Calculated properties

Crystal  Symmetry  Functional  Result
C15H14O7  P21  r²SCAN+rVV10  electron density of states mass 19 m_e; effective density of conduction states at 300 K 2.1e+21 per cm³; distance to the next conduction band 0.00 eV; hole mass 15 m_e; hole density of states mass 13 m_e; effective density of valence states at 300 K 1.2e+21 per cm³
K2ErIO6  R-3m, No. 166  DFT-r2SCAN  electron density of states mass 0.83 m_e; effective density of conduction states at 300 K 1.9e+19 per cm³; distance to the next conduction band 0.98 eV; hole mass 5.0 m_e; hole density of states mass 4.7 m_e; effective density of valence states at 300 K 2.6e+20 per cm³
Ba2P7Br  P21/m, No. 11  r²SCAN+rVV10  electron density of states mass 1.2 m_e; effective density of conduction states at 300 K 3.3e+19 per cm³; distance to the next conduction band 0.00 eV; hole mass 0.66 m_e; hole density of states mass 1.8 m_e; effective density of valence states at 300 K 5.9e+19 per cm³
Tl2Cu3RuF12  C2/m  DFT-r2SCAN  electron density of states mass 4.7 m_e; effective density of conduction states at 300 K 2.6e+20 per cm³; distance to the next conduction band of its spin 0.16 eV; distance to the conduction bottom of the other spin 0.47 eV; hole mass 24 m_e; hole density of states mass 13 m_e
Ag2MoI4O14  C2/c, No. 15  DFT-r2SCAN  electron density of states mass 6.8 m_e; effective density of conduction states at 300 K 4.4e+20 per cm³; distance to the next conduction band 0.00 eV; hole mass 5.2 m_e; hole density of states mass 4.1 m_e; effective density of valence states at 300 K 2.1e+20 per cm³
BiMgCo3O8  R-3m, No. 166  r²SCAN+U  electron density of states mass 1.0 m_e; effective density of conduction states at 300 K 2.7e+19 per cm³; distance to the next conduction band 2.56 eV; hole mass 4.2 m_e; hole density of states mass 14 m_e; effective density of valence states at 300 K 1.3e+21 per cm³
C10H10MnN8O6  P-1, No. 2  r²SCAN+rVV10  electron density of states mass 2.3 m_e; effective density of conduction states at 300 K 8.7e+19 per cm³; distance to the next conduction band of its spin 0.07 eV; distance to the conduction bottom of the other spin 0.02 eV; hole mass 45 m_e; hole density of states mass 11 m_e
Cs2KMo3F12  R-3m, No. 166  r²SCAN+U  electron density of states mass 1.4 m_e; effective density of conduction states at 300 K 4.2e+19 per cm³; distance to the next conduction band of its spin 0.60 eV; distance to the conduction bottom of the other spin 0.11 eV; hole mass 4.5 m_e; hole density of states mass 6.7 m_e
Hg2SbF5  P1, No. 1  r²SCAN+rVV10  electron density of states mass 2.5 m_e; effective density of conduction states at 300 K 9.9e+19 per cm³; distance to the next conduction band 2.02 eV; hole mass 1.2 m_e; hole density of states mass 2.7 m_e; effective density of valence states at 300 K 1.1e+20 per cm³
Ca2Mg2As3  C2/m  DFT-r2SCAN  electron density of states mass 0.80 m_e; effective density of conduction states at 300 K 1.8e+19 per cm³; distance to the next conduction band 0.75 eV; hole mass 0.52 m_e; hole density of states mass 0.94 m_e; effective density of valence states at 300 K 2.3e+19 per cm³
RbI2  I4/mmm, No. 139  r²SCAN+rVV10  electron density of states mass 1.3 m_e; effective density of conduction states at 300 K 3.9e+19 per cm³; distance to the next conduction band 2.08 eV; hole mass 0.83 m_e; hole density of states mass 4.8 m_e; effective density of valence states at 300 K 2.7e+20 per cm³
C10H16O10Zn  P-1, No. 2  r²SCAN+rVV10  electron density of states mass 3.7 m_e; effective density of conduction states at 300 K 1.8e+20 per cm³; distance to the next conduction band 1.06 eV; hole mass 6.6 m_e; hole density of states mass 6.4 m_e; effective density of valence states at 300 K 4e+20 per cm³
Ag4PbP10  R3m, No. 160  DFT-r2SCAN  electron density of states mass 0.25 m_e; effective density of conduction states at 300 K 3.1e+18 per cm³; distance to the next conduction band 0.92 eV; hole mass 0.44 m_e; hole density of states mass 0.41 m_e; effective density of valence states at 300 K 6.7e+18 per cm³
RbZnRuCl6  P312  r²SCAN+rVV10  electron density of states mass 9.2 m_e; effective density of conduction states at 300 K 7e+20 per cm³; distance to the next conduction band of its spin 0.00 eV; distance to the conduction bottom of the other spin 1.39 eV; hole mass 16 m_e; hole density of states mass 8.4 m_e
TlCeP2S7  P21/c  r²SCAN+rVV10  electron density of states mass 17 m_e; effective density of conduction states at 300 K 1.7e+21 per cm³; distance to the next conduction band of its spin 0.00 eV; distance to the conduction bottom of the other spin 0.46 eV; hole density of states mass 19 m_e; effective density of valence states at 300 K 2e+21 per cm³
LiEu2Al(CN2)4  C2/c, No. 15  DFT-r2SCAN  electron density of states mass 0.75 m_e; effective density of conduction states at 300 K 1.6e+19 per cm³; distance to the next conduction band of its spin 0.74 eV; distance to the conduction bottom of the other spin 0.30 eV; hole mass 48 m_e; hole density of states mass 20 m_e
NaCdInCl6  P-31c  r²SCAN+rVV10  electron density of states mass 0.50 m_e; effective density of conduction states at 300 K 8.8e+18 per cm³; distance to the next conduction band 0.46 eV; hole mass 7.7 m_e; hole density of states mass 16 m_e; effective density of valence states at 300 K 1.6e+21 per cm³
Li2SrIrF8  P-1, No. 2  DFT-r2SCAN  electron density of states mass 26 m_e; effective density of conduction states at 300 K 3.3e+21 per cm³; distance to the next conduction band of its spin 2.12 eV; hole mass 39 m_e; hole density of states mass 19 m_e; effective density of valence states at 300 K 2.1e+21 per cm³
Cs3CeBi2Se6  C2/m  r²SCAN+rVV10  electron density of states mass 1.0 m_e; effective density of conduction states at 300 K 2.6e+19 per cm³; distance to the next conduction band of its spin 0.16 eV; distance to the conduction bottom of the other spin 0.00 eV; hole density of states mass 20 m_e; effective density of valence states at 300 K 2.2e+21 per cm³
Tl2Cu2Zr3S8  C2/m  DFT-r2SCAN  electron density of states mass 1.3 m_e; effective density of conduction states at 300 K 3.6e+19 per cm³; distance to the next conduction band 0.03 eV; hole mass 0.76 m_e; hole density of states mass 2.0 m_e; effective density of valence states at 300 K 6.9e+19 per cm³
TlCuCrCl6  C2, No. 5  r²SCAN+U+rVV10  electron density of states mass 17 m_e; effective density of conduction states at 300 K 1.8e+21 per cm³; distance to the next conduction band of its spin 1.23 eV; hole mass 2.3 m_e; hole density of states mass 2.5 m_e; effective density of valence states at 300 K 1e+20 per cm³
Cs2Sb4O11  C2/m, No. 12  DFT-r2SCAN  electron density of states mass 0.39 m_e; effective density of conduction states at 300 K 6e+18 per cm³; distance to the next conduction band 1.50 eV; hole mass 18 m_e; hole density of states mass 12 m_e; effective density of valence states at 300 K 1e+21 per cm³
vanadyl selenite (VO(SeO3))  P21/c, No. 14  r²SCAN+U  electron density of states mass 2.9 m_e; effective density of conduction states at 300 K 1.2e+20 per cm³; distance to the next conduction band of its spin 0.00 eV; distance to the conduction bottom of the other spin 0.72 eV; hole mass 7.0 m_e; hole density of states mass 6.0 m_e
Sr2CaWO6  Fm-3m  DFT-r2SCAN  electron density of states mass 2.9 m_e; effective density of conduction states at 300 K 1.3e+20 per cm³; distance to the next conduction band 0.49 eV; hole mass 2.4 m_e; hole density of states mass 6.7 m_e; effective density of valence states at 300 K 4.3e+20 per cm³
Na2TlSb  Fm-3m, No. 225  r²SCAN+rVV10  electron density of states mass 0.40 m_e; effective density of conduction states at 300 K 6.4e+18 per cm³; distance to the next conduction band 0.51 eV; hole mass 0.28 m_e; hole density of states mass 3.4 m_e; effective density of valence states at 300 K 1.6e+20 per cm³
Rb2LiVF6  Fm-3m  r²SCAN+U  electron density of states mass 11 m_e; effective density of conduction states at 300 K 9e+20 per cm³; distance to the next conduction band of its spin 2.08 eV; distance to the conduction bottom of the other spin 1.24 eV; hole mass 22 m_e; hole density of states mass 14 m_e
HgZn3(CO3)4  R32, No. 155  DFT-r2SCAN  electron density of states mass 0.82 m_e; effective density of conduction states at 300 K 1.9e+19 per cm³; distance to the next conduction band 2.94 eV; hole mass 5.3 m_e; hole density of states mass 5.3 m_e; effective density of valence states at 300 K 3e+20 per cm³
Al4Cr2O9  P-3c1  r²SCAN+U  electron density of states mass 16 m_e; effective density of conduction states at 300 K 1.6e+21 per cm³; distance to the next conduction band of its spin 0.00 eV; hole mass 7.6 m_e; hole density of states mass 8.1 m_e; effective density of valence states at 300 K 5.8e+20 per cm³
C6H18N4O7S2  P-1, No. 2  r²SCAN+rVV10  electron density of states mass 9.8 m_e; effective density of conduction states at 300 K 7.7e+20 per cm³; distance to the next conduction band 0.00 eV; hole mass 35 m_e; hole density of states mass 14 m_e; effective density of valence states at 300 K 1.3e+21 per cm³
BaPtPuS3  Cmcm, No. 63  DFT-r2SCAN  electron density of states mass 13 m_e; effective density of conduction states at 300 K 1.2e+21 per cm³; distance to the next conduction band of its spin 0.06 eV; hole mass 2.1 m_e; hole density of states mass 4.0 m_e; effective density of valence states at 300 K 2e+20 per cm³
Sr3Sc4O9  R3, No. 146  DFT-r2SCAN  electron density of states mass 1.8 m_e; effective density of conduction states at 300 K 6.1e+19 per cm³; distance to the next conduction band 0.54 eV; hole mass 6.0 m_e; hole density of states mass 6.5 m_e; effective density of valence states at 300 K 4.2e+20 per cm³
Mg4Zn3Sb2O12  C2/c, No. 15  DFT-r2SCAN  electron density of states mass 0.32 m_e; effective density of conduction states at 300 K 4.5e+18 per cm³; distance to the next conduction band 1.31 eV; hole mass 4.3 m_e; hole density of states mass 13 m_e; effective density of valence states at 300 K 1.1e+21 per cm³